DFT results

trisodium phosphide (No. 191); LDA; ΔEf -0.30 eV atom⁻¹; vs experiment: Na3P (Na3As type, P63/mmc): formation enthalpy = -32 kcal/mol
Rb2ZrCl2Br4 (C2/m), +1% uniaxial strain along [010]; SCAN; calculated bandgap energy 3.28 eV
Ag2Si (No. 166); AM05; density of states within about 0.2 eV of the Fermi energy 0.234 states/eV per atom
elemental ruthenium, +1% uniaxial strain along [1-100]; PBEsol (remark: doubtful: the k-mesh, or the interpolation on it, may be too coarse); min. optical phonon freq. at Γ (imag. as negative) 198.4 cm-1
SnPb3S3Se (No. 8); PET-OMat-S (machine-learned potential); volume per atom 27.3 Å^3/atom
RbReCl6 (R-3), +1% biaxial strain in the (10-10) plane, other dimensions held; r2SCAN; density of states within about 0.2 eV of the Fermi energy 0.540 states/eV per atom; spin polarisation in the vicinity of the Fermi level 100 %; largest on-site spin moment 1.414 μB; energy relative to the unstrained structure 0.554 meV atom⁻¹; mean in-plane normal stress in the tension-positive convention 0.299 GPa
MgZn4S5 (No. 166); optB86b-vdW+U; electron effective mass m* 0.23 mₑ
Ca2PtSe (No. 166); TASK; calculated bandgap energy 1.79 eV